1. near-interface Si dangling bond (three Si–C back bonds) in polar-face 4H-SiC/SiO2 after O addition, 0.8 Å inside 4H-SiC from interface 1, SiO2/4H-SiC on the (0001) Si face: HISS (remark: one site in one model; shallow levels aren't counted; a lower structure may be missing; the passivant also bonds to other atoms; the defect moves or rebonds away from this site) stable charge state at the VBM of 4H-SiC 1 e, stable charge state at the CBM of 4H-SiC -1 e